[HSE06 hybrid DFT] ordered InAs₀.₈Sb₀.₂ (R3m, rhombohedral): theoretical bandgap energy = 0.0 eV
[DFT (PBEsol)] Y3PdCu2 (P4/mmm) (remark: without LO-TO splitting): highest phonon wavenumber at q = 0 (without LO–TO splitting) = 169 1/cm
[DFT (PBEsol)] strontium lead telluride (Sr₃PbTe₄) (Pmmm, orthorhombic): atomic volume = 36 Å³ per atom
[HSE06 hybrid DFT] Y₃PtNi₂ intermetallic (P4/mmm, tetragonal): electronic density of states near the Fermi level (within about 0.2 eV) = 0.512 states/eV per atom
[r2SCAN meta-GGA] LN-type ZnTiO₃, +1.6% strain along [11̄00], no Poisson relaxation: ⟨d_NN⟩ = 1.892 Å, distance from oxygen to the closest atom in its first coordination shell = 1.856 Å, longest O–neighbour distance in the first coordination sphere = 2.268 Å
[PET-OMat-S+D3(BJ) (machine-learned potential)] Cd₄Mg₂STe₅ (P3m1, trigonal): E_form = -0.6 eV/atom
[DFT (PBEsol)] ordered Mg₀.₅Zn₀.₅Se₀.₂₅Te₀.₇₅ (Cm, monoclinic), lattice parameters set to Mg₂Zn₂STe₃ values (remark: without LO-TO splitting): highest phonon wavenumber at q = 0 (without LO–TO splitting) = 307 1/cm
[SCAN+rVV10] BaRhO₆I (P312, trigonal), +4.5% [112̄0]/[0001] shear strain: ΔE vs. the undeformed cell = 3.515 meV atom⁻¹, shearing stress = 1.601 GPa
[HSE06 hybrid DFT] MgNi₂Al intermetallic (P4/mmm, tetragonal): θ_D from elastic constants = 451.8 K
[EAM (force field)] Pt4Cu (I4/m) (remark: without LO-TO splitting): highest phonon wavenumber at q = 0 (without LO–TO splitting) = 187 1/cm
[BEEF-vdW] CsCdBi intermetallic (P4/nmm, tetragonal), +3.6% [100]/[001] shear strain: electronic density of states near the Fermi level (within about 0.2 eV) = 0.134 states/eV per atom
[DFT (PBEsol)] InAl3P3As (Pmm2), +0.75% biaxial strain in the (001) plane: theoretical minimum direct energy gap = 1.426 eV
[rVV10] tin platinum selenide (SnPt₂Se₆) (P3̄m1, trigonal): elastic stiffness coefficient c33 = 38.40 GPa, elastic stiffness coefficient c44 = 14.54 GPa, ν (Hill average) = 0.298
[r2SCAN meta-GGA] NaCl (P63/mmc): static dielectric constant κ = 4 [measured: NaCl (Fm-3m): static permittivity 5.62 (293 K, at 2 MHz)]
[PET-MAD-S 1.6 (machine-learned potential)] Ti₃Sn intermetallic (Pm3̄m, cubic), +1% uniaxial strain parallel to [111]: ΔE vs. the undeformed cell = 0.809 meV atom⁻¹, stress along the uniaxial loading direction (positive for tension) = 1.515 GPa
[PET-OMAD-S (machine-learned potential)] Cu₃In intermetallic (Pm3̄m, cubic): wavenumber of the lowest-lying optical phonon at the Brillouin zone centre (negative if imaginary) = 114.3 1/cm